RPBE on r2SCAN geometries predicts that the coherent (111) twin boundary in cubic Rh in No. 225 (2% biaxial compressive strain in the plane) (remark: not checked against measurements) has a planar fault energy of 100 mJ/m².

binary-encounter-Bethe (BEB) theory on Hartree-Fock orbitals with an ωB97M-V threshold gives gaseous P(CF3)2 (name: bis(trifluoromethyl)phosphorus) (remark: not checked against measurements) an electron-impact total ionization cross section (TICS) at 100 eV of 10.7 Å², an electron-impact total ionization cross section (TICS) at 200 eV of 9.81 Å², an electron-impact total ionization cross section (TICS) at 500 eV of 6.50 Å² and an electron-impact total ionization cross section (TICS) at 1000 eV of 4.15 Å².

ωB97M-V//ωB97X-D3(BJ) gives the gas-phase ion-pair formation e⁻ + Zn(SH) → Zn⁺ + SH⁻ + e⁻ (remark: not checked against measurements) a thermodynamic energy threshold E_thr at 0 K of 8.38 eV.

ωB97M-V//ωB97X-D3(BJ) predicts that gaseous YCl2(NHMe) (name: dichloro(methylamido)yttrium) has a N 2p character of the vertically ionized orbital of 75 %, a H 1s character of the vertically ionized orbital of 10 %, an Y 4d character of the vertically ionized orbital of 8 % and a root-mean-square orbital radius r_rms of the electron removed by vertical ionization of 1.4 Å.

ωB97X-D3(BJ) gives gaseous AlMe3(OH2)⁺ (doublet, cation of: aquatrimethylaluminium) a ∠(C–Al–O)_max of 105 °.

r2SCAN+rVV10 gives the reaction Si-O + NH3 → Si-NH2 + H-O of one molecule with one Si-O bond in a-Si2N2O (at one 1.63 Å bond picked for a low transition state, with the attacked Si bonded to 3 O and 1 N, and the leaving O to 2 Si at an angle of 122° to the bond, before the molecule comes) (remark: a learned potential made the glass) a QTAIM charge of the attacked Si center of 3.19 e and a q_Bader(leaving O) of -1.63 e.

r2SCAN predicts that an In atom (bonded to 6 O; 3.68 Å from the defect) at an O vacancy (charge 0; the missing O was bonded to 2 In and 1 Ga; nearest metals Ga at 1.7 Å, In at 1.9 Å, In at 2.0 Å, Ga at 3.7 Å and In at 3.7 Å) in amorphous In-Ga oxide (In:Ga = 1:1) (remark: not checked against measurements; a learned potential made the glass; the structure isn't a minimum in HSE06; with the core hole its sign may differ) has an initial-state chemical shift of the In 1s binding energy from its mean in the defect-free film of -0.07 eV and an In 1s binding energy shift without final-state effects, relative to the same atom in the absence of the defect of 0.02 eV.

PBEsol ΔSCF on r2SCAN geometries gives a H interstitial defect adjacent to an Al-site vacancy in AlN (charge -2, atom: Al with 4 N at 1.79 to 1.91 Å, 3.1 Å from the defect) (remark: such values missed their lab check, which had only other elements) an Al 2p XPS chemical shift relative to the defect-free host of -1.32 eV.